(101)-oriented α-cristobalite SiO2 with a single-silanol surface concentration of 4.9 × 10¹⁴ cm⁻², Cl atom (in ClGa; bonded to Ga; accepting an H bond from O) of the adsorbed product of the step O-GaCl2* + H → O-GaCl* + HCl (earlier: GaCl3 monomer binds at O-H and loses Cl as HCl), adsorbate coverage of 0.61 per nm²; HSE06 ΔSCF on r²SCAN+rVV10 geometries (remark: its lab check passed, but had no case like this; the product may have lower forms); Cl 2p3/2 binding energy (referenced to the vacuum level of the adsorbate-free surface, calibrated to one measured line): 204.75 eV